Simulation summary

a random bcc W0.75Re0.25 alloy was studied in DFT (r2SCAN), where its mean Bader charge per W atom equals 0.18 e and its mean Bader charge per Re atom equals -0.53 e.
P42/nmc-phase HfO₂ with 6.25% W cation substitution compensated by vacancies on 3.12% of the cation sites (fully relaxed, single Hf₂₉W₂O₆₄ SQS) was studied in r²SCAN+rVV10 (remark: the tetragonal cell is distorted, and is tetragonal only on average), where its mean net Bader charge of W equals 3.13 e, its mean net Bader charge of Hf equals 2.73 e and its mean net Bader charge of O equals -1.34 e.
N1 W1 (No. 221) was studied in DFT (r2SCAN), where its mean Bader charge on tungsten equals 1.51 e and its mean Bader charge on nitrogen equals -1.51 e.
Within DFT (r2SCAN), a random bcc W0.75V0.25 alloy is found to have a mean Bader charge per W atom of -0.25 e and a mean Bader charge per V atom of 0.74 e.
Within DFT (r2SCAN), C1 W2 (No. 162) is found to have a mean Bader charge on tungsten of 0.85 e and a mean Bader charge on carbon of -1.71 e.